Calculations on an O–O defect pair (O_i–O_i) in beta-Si3N4 (net spin 0 μB at charge 0 and 1 μB at charge -1, in a metastable form at charge -1) with HSE06 (remark: a lower electronic state was found; such barriers missed their lab check, and real ones can be far lower) yield a classical barrier to hole trapping by the defect in charge state -1, from configuration-coordinate curves of 0.22 eV and a hole capture barrier from Marcus theory (initial charge state -1) of 0.11 eV.
With HSE06, we obtain for a vacancy–Al defect pair (Vac_O–Al_Ga) in β-Ga2O3 (on the Ga site with 6 O neighbours at a mean 2.00 Å and the O site with 4 Ga neighbours at a mean 2.01 Å, net spin 0 μB at charge +2 and 1 μB at charge +1, in a metastable form at charge +1) (remark: one charge is never the lowest (negative U); it has rearranged away from the named sites; the pair isn't bound at some charges; from an extrapolated curve; such barriers missed their lab check, and real ones can be far lower) an electron capture barrier Eb (classical, CCD, initial charge state q = +2) of 0.10 eV and a Marcus barrier for conduction-band electron capture by the +2 charge state of 0.12 eV.
Calculations on a Sn dopant on a Zr site in baddeleyite (ZrO2) (net spin 1 μB at charge +1 and 0 μB at charge 0) with HISS (remark: the host also self-traps holes; from an extrapolated curve; such barriers missed their lab check, and real ones can be far lower) yield a classical barrier to hole trapping by the defect in charge state 0, from configuration-coordinate curves of 0.06 eV and a hole capture barrier from Marcus theory (initial charge state 0) of 0.06 eV.
With r2SCAN, we obtain for a Ni dopant on an Y site in cubic Y2O3 (space group Ia-3) (on the Y site with 6 O neighbours at a mean 2.28 Å, net spin 2 μB at charge -1 and 1 μB at charge -2, in a metastable form at charge -2) (remark: a real capture probably passes through an excited state; one vibration describes it poorly; the host also self-traps holes; from an extrapolated curve; such barriers missed their lab check, and real ones can be far lower) a classical barrier to hole trapping by the defect in charge state -2, from configuration-coordinate curves of 1.22 eV and a hole capture barrier from Marcus theory (initial charge state -2) of 0.74 eV.
With HSE06, we obtain for a N dopant on an O site in HfSiO4 (space group I41/amd) (net spin 2 μB at charge +3 and 1 μB at charge +2, in a metastable form at charge +2) (remark: one charge is never the lowest (negative U); the same atoms are lower as another defect; the spin is unsure; from an extrapolated curve; such barriers missed their lab check, and real ones can be far lower) an electron capture barrier Eb (classical, CCD, initial charge state q = +3) of 1.88 eV.
Calculations on a Sn dopant on a Zn site in zincite (ZnO) (net spin 0 μB at charge +2 and 1 μB at charge +1) with DD-r2SCAN (remark: such barriers missed their lab check, and real ones can be far lower) yield a classical barrier to hole trapping by the defect in charge state +1, from configuration-coordinate curves of 1.19 eV.
With HSE06, we obtain for a Cu dopant on a Ga site in 3C-GaP (net spin 1 μB at charge -1 and 0 μB at charge -2) (remark: from an extrapolated curve; such barriers missed their lab check, and real ones can be far lower) a classical barrier to hole trapping by the defect in charge state -2, from configuration-coordinate curves of 0.93 eV.
With HISS, we obtain for a Sn–C defect pair (Sn_Hf–C_O) in m-HfO2 (on the O site with 3 Hf neighbours at a mean 2.08 Å, net spin 1 μB at charge +3 and 0 μB at charge +2) (remark: it has rearranged away from the named sites; one charge is never the lowest (negative U); such barriers missed their lab check, and real ones can be far lower) an electron capture barrier Eb (classical, CCD, initial charge state q = +3) of 1.01 eV and a Marcus barrier for conduction-band electron capture by the +3 charge state of 1.12 eV.
Calculations on a N dopant on an O site in cassiterite (SnO2) (net spin 1 μB at charge +4 and 2 μB at charge +3, in a metastable form at charge +4) with HSE06 (remark: it has rearranged away from the named sites; the same atoms are lower as another defect; one charge is never the lowest (negative U); an unsure charge correction; one vibration describes it poorly; such barriers missed their lab check, and real ones can be far lower) yield a classical barrier to hole trapping by the defect in charge state +3, from configuration-coordinate curves of 0.59 eV.
Calculations on an Os dopant on an Al site in wurtzite AlN (net spin 2 μB at charge +3 and 1 μB at charge +2) with HSE06 (remark: such barriers missed their lab check, and real ones can be far lower) yield a classical barrier to hole trapping by the defect in charge state +2, from configuration-coordinate curves of 0.01 eV and a hole capture barrier from Marcus theory (initial charge state +2) of 0.01 eV.
With HISS, we obtain for Mg on In's site next to a vacancy of In in bixbyite In2O3 (space group Ia-3) (on the In site with 6 O neighbours at a mean 2.18 Å and the In site with 6 O neighbours at a mean 2.19 Å, net spin 0 μB at charge -2 and 1 μB at charge -3, in a metastable form at charge -2) (remark: one charge is never the lowest (negative U); a lower electronic state was found; the pair isn't bound at some charges; one vibration describes it poorly; the host also self-traps holes; such barriers missed their lab check, and real ones can be far lower) a classical barrier to hole trapping by the defect in charge state -3, from configuration-coordinate curves of 0.37 eV.
Calculations on N on O's site in anatase TiO2 (space group I41/amd) (net spin 1 μB at charge +4 and 2 μB at charge +3, in a metastable form at charge +4) with HSE06 (remark: it has rearranged away from the named sites; one charge is never the lowest (negative U); the carrier changes its orbital on the way; one vibration describes it poorly; the host also self-traps holes; from an extrapolated curve; such barriers missed their lab check, and real ones can be far lower) yield a classical barrier to hole trapping by the defect in charge state +3, from configuration-coordinate curves of 0.00 eV and a hole capture barrier from Marcus theory (initial charge state +3) of 0.05 eV.
With r2SCAN, we obtain for a vacancy–Ga defect pair (Vac_O–Ga_Al) in alpha-Al2O3 (net spin 1 μB at charge -1 and 0 μB at charge -2) (remark: a lower electronic state was found; such barriers missed their lab check, and real ones can be far lower) an electron capture barrier Eb (classical, CCD, initial charge state q = -1) of 0.15 eV and a Marcus barrier for conduction-band electron capture by the -1 charge state of 0.14 eV.
Calculations on N on C's site next to a vacancy of C in 4H-SiC (space group P63mc) (on the hexagonal site of C and the quasi-cubic site of C, net spin 0 μB at charge +1 and 1 μB at charge 0, in a metastable form at charge 0) with HSE06 (remark: from an extrapolated curve; such barriers missed their lab check, and real ones can be far lower) yield an electron capture barrier Eb (classical, CCD, initial charge state q = +1) of 0.10 eV.
Calculations on a F–Al defect pair (F_i–Al_Ga) in InGaZnO4 (indium gallium zinc oxide) (space group P2/m) (with its cations ordered, net spin 1 μB at charge 0 and 0 μB at charge -1) with HSE06 (remark: the carrier changes its orbital on the way; such barriers missed their lab check, and real ones can be far lower) yield an electron capture barrier Eb (classical, CCD, initial charge state q = 0) of 0.04 eV, a Marcus barrier for conduction-band electron capture by the 0 charge state of 0.13 eV and a hole capture barrier from Marcus theory (initial charge state -1) of 0.01 eV.
With r2SCAN, we obtain for a substitutional Pt dopant in cubic diamond (C) (net spin 3 μB at charge -1 and 2 μB at charge -2) (remark: one charge would lose its carrier to a band; the carrier changes its orbital on the way; such barriers missed their lab check, and real ones can be far lower) an electron capture barrier Eb (classical, CCD, initial charge state q = -1) of 0.39 eV and a Marcus barrier for conduction-band electron capture by the -1 charge state of 0.41 eV.
Calculations on a Cu–Zn defect pair (Cu_i–Zn_Si) in diamond cubic Si (net spin 2 μB at charge +1 and 1 μB at charge 0) with r2SCAN (remark: the spin is unsure; the carrier changes its orbital on the way; one charge would lose its carrier to a band; depends on the cell's size; from an extrapolated curve; such barriers missed their lab check, and real ones can be far lower) yield a classical barrier to hole trapping by the defect in charge state 0, from configuration-coordinate curves of 0.08 eV.
Calculations on a vacancy of O in wurtzite BeO (space group P63mc) (net spin 0 μB at charge 0 and 1 μB at charge -1) with DD-r2SCAN (remark: one charge is never the lowest (negative U); the carrier changes its orbital on the way; from an extrapolated curve; such barriers missed their lab check, and real ones can be far lower) yield an electron capture barrier Eb (classical, CCD, initial charge state q = 0) of 0.01 eV.
With r2SCAN, we obtain for a germanium divacancy (Vac_Ge–Vac_Ge) in zinc-blende SiGe (space group F-43m) (an ordered alloy, net spin 0 μB at charge 0 and 1 μB at charge -1) (remark: the same atoms are lower as another defect; the spin is unsure; may be a broken-symmetry spin state; from an extrapolated curve; such barriers missed their lab check, and real ones can be far lower) a classical barrier to hole trapping by the defect in charge state -1, from configuration-coordinate curves of 0.12 eV.
Calculations on a H–C defect pair (H_i–C_O) in HfZrO4 (hafnium zirconium oxide) (space group Pc) (on the O site with 1 Hf + 2 Zr neighbours at a mean 2.11 Å, net spin 0 μB at charge +1 and 1 μB at charge 0) with DD-r2SCAN (remark: a lower electronic state was found; one charge is never the lowest (negative U); one vibration describes it poorly; from an extrapolated curve; such barriers missed their lab check, and real ones can be far lower) yield an electron capture barrier Eb (classical, CCD, initial charge state q = +1) of 0.02 eV and a Marcus barrier for conduction-band electron capture by the +1 charge state of 0.00 eV.
Calculations on an interstitial H atom in MgO (magnesium oxide) (space group Fm-3m) (net spin 0 μB at charge +1 and 1 μB at charge 0) with HISS (remark: one charge is never the lowest (negative U); one vibration describes it poorly; from an extrapolated curve; such barriers missed their lab check, and real ones can be far lower) yield an electron capture barrier Eb (classical, CCD, initial charge state q = +1) of 0.49 eV and a Marcus barrier for conduction-band electron capture by the +1 charge state of 0.35 eV.
Calculations on a Re dopant on a Ti site in tetragonal SrTiO3 (space group I4/mcm) (net spin 2 μB at charge +1 and 3 μB at charge 0) with r2SCAN (remark: the carrier changes its orbital on the way; depends on the cell's size; may include a distortion of the host itself; from an extrapolated curve; such barriers missed their lab check, and real ones can be far lower) yield a classical barrier to hole trapping by the defect in charge state 0, from configuration-coordinate curves of 0.47 eV.
With HSE06, we obtain for a vacancy–Zn defect pair (Vac_As–Zn_Ga) in zinc-blende GaAs (space group F-43m) (net spin 1 μB at charge -1 and 0 μB at charge -2) (remark: one charge is never the lowest (negative U); one vibration describes it poorly; such barriers missed their lab check, and real ones can be far lower) an electron capture barrier Eb (classical, CCD, initial charge state q = -1) of 0.05 eV and a Marcus barrier for conduction-band electron capture by the -1 charge state of 0.02 eV.
With r2SCAN, we obtain for Sn on Ga's site next to interstitial H in wurtzite GaN (space group P63mc) (net spin 1 μB at charge +1 and 0 μB at charge 0, in a metastable form at charge 0) (remark: one charge is never the lowest (negative U); from an extrapolated curve; such barriers missed their lab check, and real ones can be far lower) an electron capture barrier Eb (classical, CCD, initial charge state q = +1) of 0.00 eV.
Calculations on a vacancy–C defect pair (Vac_O–C_O) in alpha-quartz SiO2 (space group P3221) (net spin 1 μB at charge +1 and 2 μB at charge 0) with DD-r2SCAN (remark: the spin is unsure; a lower electronic state was found; the carrier changes its orbital on the way; from an extrapolated curve; such barriers missed their lab check, and real ones can be far lower) yield an electron capture barrier Eb (classical, CCD, initial charge state q = +1) of 0.34 eV and a classical barrier to hole trapping by the defect in charge state 0, from configuration-coordinate curves of 1.72 eV.
Calculations on a Ge vacancy defect in alpha-quartz GeO2 (space group P3121) (net spin 0 μB at charge 0 and 1 μB at charge -1, in a metastable form at charge -1) with HSE06 (remark: one charge is never the lowest (negative U); from an extrapolated curve; such barriers missed their lab check, and real ones can be far lower) yield an electron capture barrier Eb (classical, CCD, initial charge state q = 0) of 0.26 eV, a Marcus barrier for conduction-band electron capture by the 0 charge state of 0.24 eV and a hole capture barrier from Marcus theory (initial charge state -1) of 1.52 eV.
Calculations on a Zr vacancy defect in ZrSiO4 (space group I41/amd) (net spin 1 μB at charge +1 and 0 μB at charge 0) with r2SCAN (remark: the spin is unsure; from an extrapolated curve; such barriers missed their lab check, and real ones can be far lower) yield a classical barrier to hole trapping by the defect in charge state 0, from configuration-coordinate curves of 0.04 eV and a hole capture barrier from Marcus theory (initial charge state 0) of 0.08 eV.
Calculations on a Fe dopant on a Ga site in CuAu-I ordered InGaAs2 (net spin 5 μB at charge 0 and 4 μB at charge -1) with HSE06 (remark: such barriers missed their lab check, and real ones can be far lower) yield an electron capture barrier Eb (classical, CCD, initial charge state q = 0) of 0.28 eV, a Marcus barrier for conduction-band electron capture by the 0 charge state of 0.29 eV, a classical barrier to hole trapping by the defect in charge state -1, from configuration-coordinate curves of 0.04 eV and a hole capture barrier from Marcus theory (initial charge state -1) of 0.04 eV.
With r2SCAN, we obtain for a Bi dopant on an Al site in rhombohedral perovskite LaAlO3 (net spin 0 μB at charge +2 and 1 μB at charge +1) (remark: one charge is never the lowest (negative U); from an extrapolated curve; such barriers missed their lab check, and real ones can be far lower) an electron capture barrier Eb (classical, CCD, initial charge state q = +2) of 0.11 eV.
With r2SCAN, we obtain for a Ni dopant on a B site in cubic BAs (space group F-43m) (net spin 3 μB at charge 0 and 2 μB at charge -1) (remark: the carrier changes its orbital on the way; from an extrapolated curve; such barriers missed their lab check, and real ones can be far lower) an electron capture barrier Eb (classical, CCD, initial charge state q = 0) of 0.80 eV and a classical barrier to hole trapping by the defect in charge state -1, from configuration-coordinate curves of 0.28 eV.
With r2SCAN, we obtain for a Mg dopant on a Cu site in Cu2O (copper oxide) (space group Pn-3m) (net spin 1 μB at charge 0 and 0 μB at charge -1, in a metastable form at charge 0) (remark: one charge would lose its carrier to a band; from an extrapolated curve; such barriers missed their lab check, and real ones can be far lower) a classical barrier to hole trapping by the defect in charge state -1, from configuration-coordinate curves of 1.78 eV.